Calculated properties

TiVC (P3m1) by DFT (r2SCAN) → Ti 3d PDOS at E<sub>F</sub> (states/eV/Ti atom) 0.79, V 3d PDOS at E<sub>F</sub> (states/eV/V atom) 0.86, C 2p PDOS at E<sub>F</sub> (states/eV/C atom) 0.067
orthorhombic In<sub>3</sub>IrF (Cmmm) by r2SCAN+rVV10 → 11 component of the elastic stiffness tensor in Voigt notation 181 GPa, 12 component of the elastic stiffness tensor in Voigt notation 6.0 GPa, 13 component of the elastic stiffness tensor in Voigt notation 10.2 GPa, 22 component of the elastic stiffness tensor in Voigt notation 181 GPa, 23 component of the elastic stiffness tensor in Voigt notation 41.1 GPa, 33 component of the elastic stiffness tensor in Voigt notation 132 GPa
tetragonal InRuLa<sub>2</sub>C (P4/mmm) by DFT (r2SCAN) → σ<sub>abs</sub>/V for a small spherical nanoparticle in water at λ = 400–700 nm 21 μm²/μm³, σ<sub>abs</sub>/V for a small spherical nanoparticle in water at λ = 700–1350 nm 5.6 μm²/μm³
hexagonal PdLa<sub>2</sub>Sb<sub>2</sub> (P6<sub>3</sub>mc) by r2SCAN+rVV10 → bulk modulus 73 GPa
cubic UCsO<sub>3</sub> (Pm-3m) by r2SCAN+U → electron occupation of the 5p subshell per cesium atom 5.9, band center ε_5p − E<sub>VBM</sub> of occupied Cs states -6.61 eV, electron occupation of the 6d subshell per uranium atom 1.6, band center ε_6d − E<sub>VBM</sub> of occupied U states -3.43 eV, electron occupation of the 5f subshell per uranium atom 2.5, band center ε_5f − E<sub>VBM</sub> of occupied U states -1.26 eV
M-fergusonite dysprosium tantalate by DFT (r2SCAN) → B/G 2.14, longitudinal wave velocity 5.45 km/s, shear wave velocity 2.92 km/s, mean sound velocity v<sub>m</sub> 3.26 km/s, Debye temperature 422 K, κ<sub>min</sub> 1.2 W/(m·K)
cubic MoLiFrO<sub>4</sub> (F-43m) by r2SCAN+U → highest O NQR frequency 0.231 MHz
orthorhombic Bi<sub>3</sub>Pd<sub>2</sub>Ba<sub>3</sub> (Cmcm) by r2SCAN+rVV10 → atomic volume 31.4 Å3/atom
hexagonal In<sub>3</sub>PdY<sub>3</sub>Ge<sub>2</sub> (P-62m) by DFT (r2SCAN) → spectral position of the reflectivity minimum 560 nm, R<sub>min</sub> at the reflectivity dip 47 %
SrLaInO4 (Pca21) by r2SCAN + SOC → VB spin splitting 0.00 meV, conduction-electron spin splitting 0.00 meV
monoclinic Zn<sub>3</sub>Fe<sub>2</sub>Se<sub>6</sub>O<sub>18</sub> (P2<sub>1</sub>/c) by r2SCAN+U → electron occupation of the 2p subshell per oxygen atom 5.0, band center ε_2p − E<sub>VBM</sub> of occupied O states -2.94 eV
NiAuBi3 (P21/m) by r2SCAN+rVV10 → average Bader charge of Ni -0.29 e, average Bader charge of Au -0.63 e, average Bader charge of Bi 0.31 e